crystal  space group  case  method  remark  result
bare GaAs(110) surface  -  reaction InCH3(g) → InCH3* (adsorption of a growth species), 1.35 nm² surface cell  ωB97M-V//r²SCAN+rVV10  not checked against measurements  Ead (< 0 for a bound adsorbate) -1.70 eV
β-Ga2O3  C2/m  Re on Ga's site, on the Ga site with 6 O neighbours at a mean 2.00 Å, net spin 2 μB at charge +2 and 3 μB at charge +1  HSE06  such energies were too low in their lab check  vertical luminescence energy for conduction-band electron capture, initial defect charge +2 1.40 eV; vertical optical ionization energy, electron to the conduction band, initial charge state +1 3.39 eV
aqueous cleavage of the Si-C bond of Si(OH)2-CH2 in the ring Si(OH)2CH2(SiH2CH2) (a cluster model of SiC or SiCO) by HF2⁻  -  1 M etchant, 3 more waters treated explicitly, associative channel  ωB97M-V/C-PCM//B3LYP-D4  this method missed its lab check  Gibbs free energy barrier at 25 °C (largest rise from the reactants or any preceding minimum) 76.4 kJ mol⁻¹; log10 of the reaction rate per bond in 1/s from the Eyring equation at 25 °C with 1 M etchant -0.6
Al1 Mo3  Pm-3n, No. 223  chromium substitutional on aluminum, chemical potentials bounded by the elemental phases or spontaneous vacancy formation, competing compounds not considered  PBEsol on r²SCAN geometries  not checked against measurements  solution energy of Cr under Mo-rich conditions, relative to bulk Cr 0.85 eV; solution energy of Cr under Al-rich conditions, relative to bulk Cr 1.80 eV
SiF-covered Ir(100)  -  surface cell area 1.19 nm²  RPBE//rev-vdW-DF2  lies above a mixture of thinner and denser layers in rev-vdW-DF2  average formation energy per adsorbate at a coverage of 2.5 nm⁻², relative to gas-phase HF, SiH4 and H2 -3.69 eV
GeSe2 (amorphous)  -  reaction Se-Se + CH3OH → Se-OCH3 + H-Se of one molecule with one Se-Se bond, at one typical 2.35 Å bond, attacked Se bonded to 1 Se and 1 Ge, leaving Se bonded to 1 Se and 1 Ge at 97° to the bond  r²SCAN on r²SCAN+rVV10 geometries  not checked against measurements; a learned potential made the glass; includes a lasting rearrangement of the glass  initial-state energy (molecule next to the bond) referenced to the free gas and the bare glass -0.11 eV
a-In-Ga-O (cation ratio In:Ga = 2:1)  -  O atom (bonded to 1 In and 2 Ga; 2.84 Å from the defect) at interstitial H (charge -1; as H on metal; nearest metals In at 1.8 Å, In at 2.0 Å, In at 3.0 Å, In at 3.4 Å and Ga at 3.5 Å)  r²SCAN  such values missed their lab check; a learned potential made the glass; usually not the lowest form at this charge; includes a lasting rearrangement of the glass  ¹⁷O quadrupole coupling constant (C_Q) 4.91 MHz; asymmetry parameter η of the electric field gradient tensor 0.54
bulk MgF2  P42/mnm  etch reaction MgF2(s) + 2 N2H4(g) → MgF2(N2H4)2(g)  HSE06-D3(BJ)//r²SCAN+rVV10  only r2SCAN+rVV10 has a lab check's verdict  overall reaction energy per atom removed 1.67 eV